DFT results

| Compound | Case | Theory | Remark | Result |
|---|---|---|---|---|
| CH3CH2I* → C2H5* + I* on Ru(0001) with 4.9 × 10¹⁴ I atoms/cm² present beforehand | supercell area of 1.02 nm² | RPBE//rev-vdW-DF2 | further bonds break past the saddle | reverse reaction barrier with respect to separately adsorbed products 0.70 eV; ΔΔE_TS (covered − clean, each vs. gas phase) 1.31 eV |
| the reaction N2H4* → NH2NH* + H* on Ir(111) precovered with 2.9 CH2CHCH2 per nm² | 1.03 nm² cell | RPBE//rev-vdW-DF2 | the layer rearranges into a higher form than its reference, and a lower one may exist | reverse reaction barrier with respect to separately adsorbed products 0.78 eV |
| the reaction SiH4* + F* → SiH3* + HF* on Si-terminated PtSi(011) (axes b < a < c) precovered with 5.1 F per nm² | 1.58 nm² cell | r²SCAN+rVV10//rev-vdW-DF2 | the same calculation in rev-vdW-DF2 missed its lab check on clean surfaces' barriers; the barrier may be too high, as the path starts above the reactants' lowest state | reverse reaction barrier with respect to separately adsorbed products 1.59 eV; ΔΔE_TS (covered − clean, each vs. gas phase) 1.21 eV |
| HCOOH* dissociation into HCO* and OH* on Mo(321) with 3.0 preadsorbed (CH3)3CN per nm² | supercell area of 1.67 nm² | r²SCAN+rVV10//rev-vdW-DF2 | the same calculation in rev-vdW-DF2 missed its lab check on clean surfaces' barriers; the layer has a lower arrangement that the search missed; counts from the reactant's rearranged layer; the top may be too high, as its layer is in a higher form than the reactant's; the search may have missed a lower arrangement of the layer | reverse reaction barrier with respect to separately adsorbed products 2.40 eV |
| SiH3Cl(ads) → SiH2Cl(ads) + H(ads) on Me-amd-precovered (3.2 nm⁻²) Co/Si-terminated CoSi(100) | 1.56 nm² cell, Me-amd: N,N'-dimethylacetamidinate | optB88-vdW//rev-vdW-DF2 | the same calculation in rev-vdW-DF2 missed its lab check on clean surfaces' barriers; the layer rearranges into a lower form than its reference; the layer has a lower arrangement that the search missed; the surface itself rearranges; the layer rearranges into a higher form than its reference, and a lower one may exist | reverse reaction barrier with respect to separately adsorbed products 0.74 eV |
| reaction IrCl* → Ir* + Cl* on Al/Ir-terminated IrAl(110) precovered with 6.8 Al(CH3) per nm² | supercell area of 1.02 nm² | rev-vdW-DF2 | this method missed its lab check on clean surfaces' barriers; the layer rearranges into a higher form than its reference, and a lower one may exist; an adsorbed state may be short-lived; only an estimate, as no saddle converged | reverse reaction barrier with respect to separately adsorbed products 0.18 eV |
| the reaction Al(CH3)3* → Al(CH3)2* + CH3* on Al/Ni-terminated NiAl(110) precovered with 1.2 iPr-amd per nm² | 1.64 nm² cell, iPr-amd: N,N'-diisopropylacetamidinate | rev-vdW-DF2 | this method missed its lab check on clean surfaces' barriers; the saddle has no imaginary mode on a rigid slab | reverse reaction barrier with respect to separately adsorbed products 0.50 eV |
| the reaction Si3H8* → SiH3SiHSiH3* + H* on Si-terminated NbSi2(10-12) precovered with 5.2 I per nm² | 1.53 nm² cell | optB88-vdW//rev-vdW-DF2 | the same calculation in rev-vdW-DF2 missed its lab check on clean surfaces' barriers; the surface itself rearranges; the layer rearranges into a higher form than its reference, and a lower one may exist | reverse reaction barrier with respect to separately adsorbed products 0.93 eV |
| CH3CH2I* → CH3CHI* + H* on Rh(111) already carrying 3.0 × 10¹⁴ CH2CHCH2/cm² | supercell area of 1.01 nm² | RPBE//rev-vdW-DF2 | the layer rearranges into a higher form than its reference, and a lower one may exist; an adsorbed state may be short-lived; the barrier may be too high, as the path starts above the reactants' lowest state | reverse reaction barrier with respect to separately adsorbed products 0.31 eV |
| the reaction CH2CHCH2* → CH2CCH2* + H* on Ni-terminated δ-Ni2Si(100) (axes b < a < c) precovered with 1.9 Cl per nm² | 1.05 nm² cell | r²SCAN+rVV10//rev-vdW-DF2 | the same calculation in rev-vdW-DF2 missed its lab check on clean surfaces' barriers; the layer rearranges into a higher form than its reference, and a lower one may exist | reverse reaction barrier with respect to separately adsorbed products 0.29 eV |
| SiH2I2* dissociation into SiHI2* and H* on Si-terminated TaSi2(10-12) with 6.5 preadsorbed I atoms per nm² | supercell area of 1.53 nm² | optB88-vdW//rev-vdW-DF2 | the same calculation in rev-vdW-DF2 missed its lab check on clean surfaces' barriers; the surface itself rearranges; the layer rearranges into a higher form than its reference, and a lower one may exist; the barrier may be far too high, as the path may not begin at the reactant's lowest pose; the search may have missed a lower arrangement of the layer; a lower path, on which other bonds change too, may exist | reverse reaction barrier with respect to separately adsorbed products 1.41 eV |
| Si3H8* dissociation into SiH3SiHSiH3* and H* on Si-terminated Mo3Si(110) with 7.4 preadsorbed Br atoms per nm² | supercell area of 1.35 nm² | optB88-vdW//rev-vdW-DF2 | the same calculation in rev-vdW-DF2 missed its lab check on clean surfaces' barriers; the layer rearranges into a higher form than its reference, and a lower one may exist; the saddle has no imaginary mode on a rigid slab | reverse reaction barrier with respect to separately adsorbed products 0.36 eV |
| AlH(CH3)2* → AlH(CH3)* + CH3* step on a mixed Al/Co-terminated CoAl(110) slab carrying 6.6 co-adsorbed Cl per nm² | supercell area of 0.91 nm² | rev-vdW-DF2 | this method missed its lab check on clean surfaces' barriers; a bond is so stretched that an adsorbate may be little more than its pieces; an adsorbed state may be short-lived; the barrier may be too high, as the path starts above the reactants' lowest state; further bonds break past the saddle | reverse reaction barrier with respect to separately adsorbed products 0.68 eV |
| reaction W(CH3)* → W* + CH3* on Si-terminated tetragonal WSi2(112) precovered with 14.5 Si per nm² | supercell area of 1.24 nm² | r²SCAN+rVV10//rev-vdW-DF2 | the same calculation in rev-vdW-DF2 missed its lab check on clean surfaces' barriers; an adsorbed state may be short-lived; the surface itself rearranges; the search may have missed a lower arrangement of the layer | reverse reaction barrier with respect to separately adsorbed products 1.86 eV |
| surface step SiH2Cl2* → SiH2Cl* + Cl* on the Si-terminated (011) facet of MnP-structured RhSi (axis convention b < a < c) at 12.6 Si/nm² precoverage | supercell area of 1.58 nm² | RPBE//rev-vdW-DF2 | the surface itself rearranges; the search may have missed a lower arrangement of the layer | reverse reaction barrier with respect to separately adsorbed products 1.53 eV |
| TaCl5* dissociation into TaCl4* and Cl* on Al-terminated Al3Ta(110) with 4.3 preadsorbed I atoms per nm² | supercell area of 1.4 nm² | RPBE//rev-vdW-DF2 | the layer rearranges into a higher form than its reference, and a lower one may exist; an adsorbed state may be short-lived; the top lies below the separated reactants or products | reverse reaction barrier with respect to separately adsorbed products -0.89 eV |
| C2H2* → CHC* + H* on a RuSi(110) slab (CsCl type, Ru/Si-terminated) with a preadsorbed Si coverage of 14.4 nm⁻² | supercell area of 0.97 nm² | r²SCAN+rVV10//rev-vdW-DF2 | the same calculation in rev-vdW-DF2 missed its lab check on clean surfaces' barriers; an adsorbed state may be short-lived; the surface itself rearranges; the barrier may be too high, as the path starts above the reactants' lowest state; the barrier may be too low, as DFT didn't follow the whole path | reverse reaction barrier with respect to separately adsorbed products 1.11 eV |
| reaction SiH4* → SiH3* + H* on Ni/Si-terminated NiSi(111) with 1.9 dmap (1-dimethylamino-2-propoxide) per nm² preadsorbed | 1.54 nm² cell, dmap: 1-dimethylamino-2-propoxide | RPBE//rev-vdW-DF2 | the layer rearranges into a lower form than its reference; the layer has a lower arrangement that the search missed | reverse reaction barrier with respect to separately adsorbed products 1.47 eV |
| reaction Al(CH3)3* → Al(CH3)2* + CH3* on Al/Sc-terminated Al3Sc(111) precovered with 2.5 Me-amd per nm² | 2.03 nm² cell, Me-amd: N,N'-dimethylacetamidinate | optB88-vdW//rev-vdW-DF2 | the same calculation in rev-vdW-DF2 missed its lab check on clean surfaces' barriers; the barrier may be too high, as the path starts above the reactants' lowest state; the surface itself rearranges; the layer rearranges into a higher form than its reference, and a lower one may exist | reverse reaction barrier with respect to separately adsorbed products 0.82 eV; TS energy vs. gas-phase reactant -0.53 eV |
| dissociation of adsorbed SiH3CH3 into SiH2CH3* and H* on Si-terminated MoSi2(112) (tetragonal phase) bearing 1.8 C6H6 per nm² | supercell area of 1.65 nm² | r²SCAN+rVV10//rev-vdW-DF2 | the same calculation in rev-vdW-DF2 missed its lab check on clean surfaces' barriers; an adsorbed state may be short-lived | reverse reaction barrier with respect to separately adsorbed products 1.28 eV |
| the reaction SiH3CH3* → CH3* + SiH3* on Si-terminated CoSi2(111) precovered with 3.6 CO per nm² | 1.12 nm² cell | RPBE//rev-vdW-DF2 | - | reverse reaction barrier with respect to separately adsorbed products 2.22 eV; TS energy vs. gas-phase reactant 2.29 eV; ΔΔE_TS (covered − clean, each vs. gas phase) 0.19 eV |